First-principles data

Task: estimate the LDA result for AlLaPtAu (space group R3m) (remark: doubtful: it includes the strain energy of another functional's geometry).
Answer: formation enthalpy -0.88 eV atom⁻¹

Task: estimate the r²SCAN result for InGa2NAs2 (space group Imm2) (+1.12% shear deformation between [100] and [001]) (remark: without LO-TO splitting).
Answer: highest-frequency Γ mode without LO–TO splitting 444 cm-1

Task: estimate the HSE result for SrCa5O6 (space group C2/m).
Answer: calculated bandgap 5.19 eV

Task: estimate the r²SCAN result for In2PBi (space group I-42d).
Answer: mean atomic volume 31.4 Å^3/atom

Task: estimate the optPBE-vdW result for GaSb (space group Cmc21).
Answer: mean atomic volume 30.4 Å^3/atom

Q: What does HSE give for CdNiC2O6 (space group R-3)?
A: The minimum optical phonon frequency ω_min at the Γ point (imaginary modes negative) is 137.5 cm-1.

Task: estimate the HSE result for Hg4STe3 (space group C2/m).
Answer: mean atomic volume 26.5 Å^3/atom

Q: What does r²SCAN give for η-AuSn4 (space group Ccce) ([001] axis strained uniaxially by +0.8%) (remark: without LO-TO splitting)?
A: The highest-frequency Γ mode without LO–TO splitting is 135 cm-1.